{"formula": "Nb4AsP3", "sg": "C2", "case": "+1.6% biaxial strain in the (001) plane", "xc": "DFT-PBEsol", "longest As bond length in the first coordination shell [Å]": 2.603, "εzz (z normal to the (001) plane) [%]": -0.647}
{"formula": "SbNb2AsO10", "sg": "Pm", "case": "(001) biaxial strain, ε = +2.4%", "xc": "DFT (r2SCAN)", "longest As bond length in the first coordination shell [Å]": 2.184, "εzz (z normal to the (001) plane) [%]": -1.020}